Calculated properties

According to r²SCAN, Y<sub>2</sub>LaC<sub>6</sub> (C2/m) has a ρ of 4.80 g cm⁻³, a ΔE vs. competing phases of 48 meV per atom, a cohesive energy per atom of 6.77 eV/atom and a total density of states (TDOS) at E<sub>F</sub> of 0.28 per eV per atom. According to r²SCAN, bismuth indate (R3c) has a ρ of 8.52 g cm⁻³ and a cohesive energy per atom of 4.18 eV/atom. At the r²SCAN+U level, V<sub>2</sub>Ti<sub>5</sub>O<sub>13</sub> (P-1) shows a ρ of 4.35 g cm⁻³ and a ΔE vs. competing phases of 11 meV per atom. At the r²SCAN+rVV10 level, CdAsP (Pna2<sub>1</sub>) shows a ρ of 4.85 g cm⁻³, a ΔE vs. competing phases of 34 meV per atom and a cohesive energy per atom of 2.77 eV/atom. According to r²SCAN+U, Fe<sub>4</sub>BiAc<sub>3</sub>O<sub>12</sub> (R3) has a ρ of 8.59 g cm⁻³ and a ΔE vs. competing phases of 17 meV per atom. At the r²SCAN level, Al<sub>4</sub>GaMo (C222<sub>1</sub>) shows a ρ of 5.00 g cm⁻³, a cohesive energy per atom of 4.04 eV/atom and a total density of states (TDOS) at E<sub>F</sub> of 0.167 per eV per atom. According to r²SCAN+rVV10, AgCu<sub>3</sub>Mg<sub>4</sub>Sb<sub>4</sub> (I-4c2) has a ρ of 6.10 g cm⁻³, a ΔE vs. competing phases of 55 meV per atom and a cohesive energy per atom of 3.09 eV/atom. At the r²SCAN+U level, InCo<sub>3</sub>Mg<sub>6</sub>Cu<sub>13</sub>Sb<sub>3</sub>O<sub>26</sub> (R3) shows a ρ of 5.68 g cm⁻³. At the r²SCAN level, fluorite titania (Fm-3m) shows a ρ of 4.82 g cm⁻³, a ΔE vs. competing phases of 284 meV per atom and a cohesive energy per atom of 6.50 eV/atom. When TiO2 (phase not stated) is measured, the cohesive energy is 1913 kJ/mol (enthalpy of atomisation at 298.15 K). When TiO2 (rutile, P42/mnm) is measured, the density is 4.26 g/cm³ (specific gravity). At the r²SCAN level, magnesium dicarbide (P-6m2) shows a ρ of 2.00 g cm⁻³, a ΔE vs. competing phases of 772 meV per atom and a cohesive energy per atom of 4.87 eV/atom. As measured, MgC2 (tetragonal, ThC2 type) has a density of 2.07 g/cm³ (X-ray). At the r²SCAN+rVV10 level, Ag6Sn3Ge3Si4P12 (Cm) shows a ρ of 5.10 g cm⁻³, a ΔE vs. competing phases of -1 meV per atom and a cohesive energy per atom of 3.83 eV/atom. According to r²SCAN, ZnSrOTe (P3m1) has a ρ of 5.26 g cm⁻³, a ΔE vs. competing phases of 31 meV per atom and a cohesive energy per atom of 3.89 eV/atom.